DFT results

Task: estimate the r2SCAN meta-GGA result for ordered Hg0.4Mg0.6S (R3m, No. 160).
Answer: mean electron mass 0.18 m_e

Q: What does r2SCAN+D3(BJ)-ATM give for CaBiO3 (R3) (remark: doubtful)?
A: The mean electron mass is 4.13 m_e.

Task: estimate the r2SCAN meta-GGA result for InAl2GaPSb3 (Cm, No. 8).
Answer: mean electron mass 0.16 m_e

Q: What does mTASK give for Na2H2S (C2/c, No. 15)?
A: The mean electron mass is 0.53 m_e.

Task: estimate the r2SCAN+D3(BJ)-ATM result for SrVP2O8 (C2/m, No. 12) (remark: doubtful).
Answer: mean electron mass 3.28 m_e

Q: What does r2SCAN+D4 give for Cs3Au2Cl2Br3 (I4/mmm, No. 139)?
A: The mean electron mass is 0.36 m_e.

Q: What does TASK give for CsPbBiBr6 (P312)?
A: The mean electron mass is 1.24 m_e.

Task: estimate the r2SCAN meta-GGA result for HfSnGe2O8 (Imm2).
Answer: mean electron mass 0.29 m_e

Task: estimate the r2SCAN+D3(BJ) result for Sr2CdH6 (Fm-3m).
Answer: mean electron mass 0.46 m_e

Q: What does mBJ give for MgZn2S2Se (I-4m2, No. 119)?
A: The mean electron mass is 0.27 m_e.

Task: estimate the r2SCAN meta-GGA result for RbNaMg2P2 (P4mm, No. 99).
Answer: mean electron mass 0.24 m_e

Q: What does DFT (PBEsol) give for half-Heusler ScPtSb (F-43m)?
A: The mean electron mass is 1.14 m_e.

Q: What does PBEsol+D3(BJ) give for Mg2Hg2SeS3 (Pm)?
A: The mean electron mass is 0.12 m_e.

Q: What does EV93 give for Cs3RbAu2Sb2 (Pm, No. 6)?
A: The mean electron mass is 0.57 m_e.

Task: estimate the HISS result for In2Ga3P3Te2Se (Pmm2, No. 25) (remark: doubtful).
Answer: mean electron mass 0.19 m_e

Task: estimate the r2SCAN meta-GGA result for SrGa2O4 (C2, No. 5).
Answer: mean electron mass 0.37 m_e